[r²SCAN] BaMg4AgIn2 (R-3m): L* value = 88, CIELAB a* = -3, CIELAB b* (+ yellow, − blue) = -1, metric chroma C*ab = 3
[HSE] Na2NiPdF8 (Cmmm): calculated bandgap = 2.48 eV
[r2SCAN+U] Li2Cr3(P2O7)2 (P-1): energy above hull (E_hull) = 58 meV atom⁻¹, ρ_calc = 3.29 g cm⁻³
[r²SCAN] Rb(H2SO4)(HSO4) (P2_1/c): 46 component of the elastic stiffness tensor in Voigt notation = -0.4 GPa
[r²SCAN] CaNiPtGe2 (I-4m2): average volume per atom = 17.7 Å³/atom
[r2SCAN+rVV10] AgPbPuCl6 (P4_2nm): Pu–Cl nearest-neighbor distance = 2.71 angstrom, Ag–Cl nearest-neighbor distance = 2.73 angstrom, Pb–Cl nearest-neighbor distance = 2.85 angstrom
[r²SCAN] SmNiAs (P-6m2): average Bader volume of Sm = 18.1 Å^3, average Bader volume of Ni = 16.3 Å^3, average Bader volume of As = 22.6 Å^3
[r²SCAN] AgGa2Al2 (R-3m): Al 3p orbital occupancy per atom = 2.1, centroid of the occupied Al 3p PDOS (EF = 0) = -4.44 eV